First-principles data

With r²SCAN+rVV10 with PBEsol's Born charges and ε∞, we obtain for a rutile cell of 8 TiO₂ formula units in which 1 Zn and 2 Sb occupy Ti sites (lowest-energy configuration found, relaxed at zero stress, space group Imm2, ideal rutile axes a ≤ b, single domain, clamped, 0 K) (remark: this method missed its lab check; the cell is polar, so this may be a frozen ferroelectric's response; undoped rutile TiO2 comes out much too soft) a dielectric constant along b between fields of ±1 MV/cm of 96.2, a P(1 MV/cm) − P(0) along b of 8.43 μC/cm2 and an energy stored per unit volume in a 1 MV/cm field parallel to b of 3.63 J/cm³.

Calculations on Ca-doped BaZrO₃ perovskite (1 Ca replacing Ba per 8 f.u.) (stress-free, space group Pm, pseudocubic axes a ≤ b ≤ c, single domain at 0 K and fixed strain) with LDA (remark: not checked against measurements; the cell is polar, so this may be a frozen ferroelectric's response) yield a large-signal εr (E ∥ a, ±1 MV/cm) of 45.0, an induced dipole moment per unit volume along a at 1 MV/cm of 3.90 μC/cm2 and an energy storage density at 1 MV/cm along the a axis of 1.95 J/cm³.

With r²SCAN+rVV10 with PBEsol's Born charges and ε∞, we obtain for a (111) rs-MgO/rs-BeO SL (4 and 2 cation planes in turn, stress-free, space group P1, pseudocubic axes a ≤ b ≤ c, single domain at 0 K and fixed strain) (remark: not checked against measurements; the rock-salt cell is partly reconstructed; functionals give different space groups; r2SCAN+rVV10 misses the rise in permittivity seen in real (Be,Mg)O films) a finite-field dielectric constant along the stacking direction between ±1 MV/cm of 9.66, a polarization induced by 1 MV/cm (normal to the layers, in the stiffer sense) of 0.76 μC/cm², an energy density stored at 1 MV/cm (normal to the layers, in the stiffer sense) of 0.38 J/cm³, a polarization induced by 1 MV/cm (normal to the layers, in the softer sense) of 0.77 μC/cm² and an energy density stored at 1 MV/cm (normal to the layers, in the softer sense) of 0.38 J/cm³.

Calculations on Sr-doped rock-salt MgO (2 Sr replacing Mg in 16 formula units) (one quasi-random cell, stress-free, space group Fmmm, pseudocubic axes a ≤ b ≤ c, single domain at 0 K and fixed strain) with PBEsol (remark: not checked against measurements; r2SCAN+rVV10 misses the rise in permittivity seen in real (Be,Mg)O films) yield a dielectric constant along c between fields of ±1 MV/cm of 19.9, a ΔPc at 1 MV/cm of 1.67 μC/cm2 and an energy-storage density W at E = 1 MV/cm (E ∥ c) of 0.83 J/cm³.

With r²SCAN+rVV10 with PBEsol's Born charges and ε∞, we obtain for Ruddlesden-Popper Sr3Ti2O7 with 1 K for Sr and 1 Ta for Ti in 2 formula units (lowest arrangement found, stress-free, space group Amm2, the ideal Ruddlesden-Popper cell's axes a ≤ b, single domain at 0 K and fixed strain) (remark: this method missed its lab check; the cell is polar, so this may be a frozen ferroelectric's response) a dielectric constant along b between fields of ±1 MV/cm of 100, a P(1 MV/cm) − P(0) along b of 8.77 μC/cm2 and an energy stored per unit volume in a 1 MV/cm field parallel to b of 3.97 J/cm³.

With PBEsol, we obtain for anatase-type TiO₂ containing 1 interstitial H and 1 Ti-site Y for every 16 formula units (lowest arrangement found, stress-free, space group Pm, the ideal anatase cell's axes a ≤ b, single domain at 0 K and fixed strain) (remark: the same calculation in r2SCAN+rVV10 missed its lab check) a large-signal εr (E ∥ a, ±1 MV/cm) of 59.4, an induced dipole moment per unit volume along a at 1 MV/cm of 5.17 μC/cm2 and an energy storage density at 1 MV/cm along the a axis of 2.56 J/cm³.

Calculations on anatase TiO2 with 1 S for O in 8 formula units (stress-free, space group P1, the ideal anatase cell's axes a ≤ b, single domain at 0 K and fixed strain) with r²SCAN+rVV10 with PBEsol's Born charges and ε∞ (remark: this method missed its lab check; functionals give different space groups; the cell is polar, so this may be a frozen ferroelectric's response) yield a dielectric constant along b between fields of ±1 MV/cm of 79.0, a field-induced polarization at 1 MV/cm along the b axis, for the stiffer field polarity of 6.76 μC/cm2, a b-axis energy storage density (ESD) at 1 MV/cm in the stiffer sense of 3.27 J/cm³, an induced polarization along b at 1 MV/cm for the field polarity with the larger response of 7.06 μC/cm2 and an energy storage density at 1 MV/cm along b, in the softer direction of 3.52 J/cm³.

Calculations on perovskite CaTiO3 with 2 Zr for Ti in 8 formula units (one quasi-random cell, stress-free, space group P21, pseudocubic axes a ≤ b ≤ c, single domain at 0 K and fixed strain) with r²SCAN+rVV10 with PBEsol's Born charges and ε∞ (remark: this method missed its lab check; functionals give different space groups; r2SCAN+rVV10 overestimates undoped CaTiO3's permittivity) yield a large-signal εr (E ∥ a, ±1 MV/cm) of 129, an induced dipole moment per unit volume along a at 1 MV/cm of 11.36 μC/cm2 and an energy storage density at 1 MV/cm along the a axis of 3.66 J/cm³.

With r²SCAN+rVV10 with PBEsol's Born charges and ε∞, we obtain for a (001) superlattice of anatase TiO2 and SnO2 (3 and 1 cation planes in turn, stress-free, space group P-4m2, the ideal anatase cell's axes a ≤ b, single domain at 0 K and fixed strain) (remark: this method missed its lab check) a finite-field dielectric constant along the stacking direction between ±1 MV/cm of 18.2, a P(1 MV/cm) − P(0) normal to the layers of 1.53 μC/cm2 and a Wst (1 MV/cm, E ⊥ layers) of 0.76 J/cm³.

Calculations on TiO₂ (anatase, 16 f.u.) with 1 of the Ti sites occupied by Zn and 1 of the O sites vacant (lowest arrangement found, stress-free, space group Pm, the ideal anatase cell's axes a ≤ b, single domain at 0 K and fixed strain) with LDA (remark: the same calculation in r2SCAN+rVV10 missed its lab check; the cell is polar, so this may be a frozen ferroelectric's response) yield a dielectric constant along b between fields of ±1 MV/cm of 48.5, a field-induced polarization at 1 MV/cm along the b axis, for the stiffer field polarity of 4.18 μC/cm2, a b-axis energy storage density (ESD) at 1 MV/cm in the stiffer sense of 2.07 J/cm³, an induced polarization along b at 1 MV/cm for the field polarity with the larger response of 4.23 μC/cm2 and an energy storage density at 1 MV/cm along b, in the softer direction of 2.11 J/cm³.

With PBEsol, we obtain for the Ruddlesden–Popper (RP) compound Sr₄Ti₃O₁₀ ((001) film at +3% biaxial strain, space group Aea2, the ideal Ruddlesden-Popper cell's axes a ≤ b, single domain at 0 K and fixed strain) (remark: the same calculation in r2SCAN+rVV10 missed its lab check; the Ruddlesden-Popper cell can't hold tilts that may lower it; the cell is polar, so this may be a frozen ferroelectric's response) a secant permittivity along the film normal between ±1 MV/cm of 27.0, a P_ind normal to the film (E = 1 MV/cm) of 2.30 μC/cm2 and a dielectric energy storage density under a field of 1 MV/cm perpendicular to the film of 1.15 J/cm³.

Calculations on Ba-doped SrZrO₃ perovskite (6 Ba replacing Sr per 8 f.u.) (single quasirandom supercell, lattice fixed at its zero-stress parameters, P21/m phase, a ≤ b ≤ c in pseudocubic notation, single-domain state at 0 K) with LDA (remark: not checked against measurements) yield a dielectric constant along b between fields of ±1 MV/cm of 47.6, a P(1 MV/cm) − P(0) along b of 4.13 μC/cm2 and an energy stored per unit volume in a 1 MV/cm field parallel to b of 2.09 J/cm³.

Calculations on a (001) superlattice of rutile TiO2 and ZrO2 (3 and 3 cation planes in turn, stress-free, space group Amm2, the ideal rutile cell's axes a ≤ b, single domain at 0 K and fixed strain) with r²SCAN+rVV10 with PBEsol's Born charges and ε∞ (remark: this method missed its lab check; the cell is polar, so this may be a frozen ferroelectric's response; undoped rutile TiO2 comes out much too soft) yield a finite-field dielectric constant along the stacking direction between ±1 MV/cm of 77.1, a P(1 MV/cm) − P(0) normal to the layers of 6.74 μC/cm2 and a Wst (1 MV/cm, E ⊥ layers) of 3.35 J/cm³.

Calculations on the Ruddlesden–Popper (RP) compound Ca₃Hf₂O₇ (stress-free, space group Cmc21, the ideal Ruddlesden-Popper cell's axes a ≤ b, single domain at 0 K and fixed strain) with LDA (remark: not checked against measurements) yield a dielectric constant along b between fields of ±1 MV/cm of 21.5, a field-induced polarization at 1 MV/cm along the b axis, for the stiffer field polarity of 1.80 μC/cm2, a b-axis energy storage density (ESD) at 1 MV/cm in the stiffer sense of 0.90 J/cm³, an induced polarization along b at 1 MV/cm for the field polarity with the larger response of 1.82 μC/cm2 and an energy storage density at 1 MV/cm along b, in the softer direction of 0.91 J/cm³.

With LDA, we obtain for perovskite-type SrTiO₃ ((001) film clamped to the lattice of SrMoO3, space group Ima2, pseudocubic axes a ≤ b, single domain at 0 K and fixed strain) (remark: the same calculation in r2SCAN+rVV10 missed its lab check; the cell is polar, so this may be a frozen ferroelectric's response; omits the quantum motion that keeps real SrTiO3 non-polar) a secant permittivity along the film normal between ±1 MV/cm of 98.2, a P_ind normal to the film (E = 1 MV/cm) of 8.61 μC/cm2 and a dielectric energy storage density under a field of 1 MV/cm perpendicular to the film of 4.14 J/cm³.

Calculations on a rutile TiO₂ supercell (16 formula units) containing 2 interstitial H plus 1 Sr substituting for Ti (lowest-energy configuration found, relaxed to zero stress, space group P1, ideal rutile axes with a ≤ b, single domain at 0 K and constant strain) with PBEsol (remark: the same calculation in r2SCAN+rVV10 missed its lab check; the rutile cell can't hold a distortion that may lower it; undoped rutile TiO2 comes out much too soft) yield a dielectric constant along c between fields of ±1 MV/cm of 171, a field-induced polarisation along c at 1 MV/cm, stiffer sense of 13.95 μC/cm2, a stored energy density U for a 1 MV/cm field in the less polarizable sense of the c axis of 6.65 J/cm³, a field-induced polarization at 1 MV/cm along c (softer field polarity) of 16.15 μC/cm2 and a dielectric energy storage density at 1 MV/cm along the more polarizable of the +c and −c directions of 7.97 J/cm³.